DFT results

GGA-PBE gives Li3Mg2Zr2B2 (space group P-6m2) a volumetric mass density of 2.74 g/cm3, a decomposition energy (negative if stable) of 34 meV per atom, a cohesive energy per atom of 3.97 eV per atom and a density of states at the Fermi level of 0.40 per eV per atom. r2SCAN meta-GGA predicts that NaLi2TaO4 (space group Pmn21) has a volumetric mass density of 4.69 g/cm3, a decomposition energy (negative if stable) of 59 meV per atom and a cohesive energy per atom of 5.52 eV per atom. r2SCAN meta-GGA gives BAsO3 (space group Pbcm) a volumetric mass density of 3.50 g/cm3, a decomposition energy (negative if stable) of 58 meV per atom and a cohesive energy per atom of 5.36 eV per atom. r2SCAN meta-GGA gives KBaRe2O6 (space group P4/mmm) a volumetric mass density of 8.56 g/cm3, a decomposition energy (negative if stable) of 43 meV per atom, a cohesive energy per atom of 5.59 eV per atom and a density of states at the Fermi level of 0.39 per eV per atom. r2SCAN meta-GGA predicts that CsMnAu4Zn3 (space group Cm) has a volumetric mass density of 9.88 g/cm3, a cohesive energy per atom of 2.71 eV per atom and a density of states at the Fermi level of 0.37 per eV per atom. r2SCAN meta-GGA gives LaPd3Ge2 (space group P6/mmm) a volumetric mass density of 8.93 g/cm3, a cohesive energy per atom of 4.67 eV per atom and a density of states at the Fermi level of 0.93 per eV per atom. r2SCAN+U predicts that Pb2FeReO6 (space group Imma) has a volumetric mass density of 9.02 g/cm3, a decomposition energy (negative if stable) of 63 meV per atom and a density of states at the Fermi level of 0.12 per eV per atom. r2SCAN+D4 gives NO3I (space group P21) a volumetric mass density of 3.46 g/cm3 and a decomposition energy (negative if stable) of 97 meV per atom. r2SCAN meta-GGA gives NaLa3Fe4O12 (space group I4/mmm) a volumetric mass density of 6.18 g/cm3, a decomposition energy (negative if stable) of 4 meV per atom, a cohesive energy per atom of 5.74 eV per atom and a density of states at the Fermi level of 0.09 per eV per atom. r2SCAN+rVV10 gives Mn2SeS (space group Cmc21) a volumetric mass density of 4.07 g/cm3 and a cohesive energy per atom of 4.11 eV per atom. r2SCAN meta-GGA gives Sc2Pb (space group P63/mmc) a volumetric mass density of 6.99 g/cm3, a decomposition energy (negative if stable) of 38 meV per atom, a cohesive energy per atom of 4.12 eV per atom and a density of states at the Fermi level of 0.37 per eV per atom. r2SCAN meta-GGA predicts that ZrMn6Sn4Ge2 (space group P6/mmm) has a volumetric mass density of 7.84 g/cm3, a decomposition energy (negative if stable) of 125 meV per atom, a cohesive energy per atom of 3.63 eV per atom and a density of states at the Fermi level of 0.63 per eV per atom. r2SCAN meta-GGA gives Sc2PtSi2 (space group C2/m) a volumetric mass density of 6.54 g/cm3, a decomposition energy (negative if stable) of 33 meV per atom, a cohesive energy per atom of 5.70 eV per atom and a density of states at the Fermi level of 0.50 per eV per atom. r2SCAN meta-GGA gives CaBeF4 (space group I41/a) a volumetric mass density of 3.20 g/cm3, a decomposition energy (negative if stable) of 12 meV per atom and a cohesive energy per atom of 5.46 eV per atom. r2SCAN+U predicts that CrCO3 (space group C2/c) has a volumetric mass density of 3.62 g/cm3 and a decomposition energy (negative if stable) of 148 meV per atom. r2SCAN meta-GGA predicts that YPtAs (space group P63/mmc) has a volumetric mass density of 9.84 g/cm3, a decomposition energy (negative if stable) of -28 meV per atom, a cohesive energy per atom of 5.60 eV per atom and a density of states at the Fermi level of 0.23 per eV per atom. Measurements on AuAl (monoclinic B31, P21/m) find a density of 10.7 g/cm³. GGA-PBE gives AuAl (space group P213) a volumetric mass density of 10.88 g/cm3, a decomposition energy (negative if stable) of 78 meV per atom, a cohesive energy per atom of 3.57 eV per atom and a density of states at the Fermi level of 0.18 per eV per atom. In experiments on BaFeO3 (perovskite type), the density is 6.303 g/cm³ (X-ray cell volume). r2SCAN meta-GGA predicts that BaFeO3 (space group C2/m) has a volumetric mass density of 6.18 g/cm3, a decomposition energy (negative if stable) of 11 meV per atom and a cohesive energy per atom of 5.30 eV per atom. r2SCAN+rVV10 gives SnSi3S8 (space group P-4) a volumetric mass density of 2.75 g/cm3, a decomposition energy (negative if stable) of 31 meV per atom and a cohesive energy per atom of 4.21 eV per atom. r2SCAN+rVV10 predicts that K2Zn3As3 (space group P-62m) has a volumetric mass density of 3.59 g/cm3, a decomposition energy (negative if stable) of 164 meV per atom, a cohesive energy per atom of 2.35 eV per atom and a density of states at the Fermi level of 0.47 per eV per atom. r2SCAN+U predicts that Li2MnCl4 (space group Imma) has a volumetric mass density of 2.43 g/cm3 and a decomposition energy (negative if stable) of -5 meV per atom. r2SCAN meta-GGA predicts that LiTlO2 (space group I41/amd) has a volumetric mass density of 8.46 g/cm3, a decomposition energy (negative if stable) of 33 meV per atom and a cohesive energy per atom of 3.57 eV per atom. GGA-PBE gives Dy2GeTe (space group P63/mmc) (non-spin-polarized) a volumetric mass density of 7.84 g/cm3 and a density of states at the Fermi level of 0.16 per eV per atom. r2SCAN meta-GGA predicts that Li2Ni5O7 (space group C2/m) has a volumetric mass density of 5.84 g/cm3, a decomposition energy (negative if stable) of 32 meV per atom, a cohesive energy per atom of 4.67 eV per atom and a density of states at the Fermi level of 0.30 per eV per atom.